Calculated properties

With r2SCAN meta-GGA, we obtain for ScBe2C2 [No. 164] a crystallographic density D_x of 3.17 g/cc, an energy relative to competing phases of 72 meV/atom and a density of states at the Fermi level of 0.34 per eV per atom.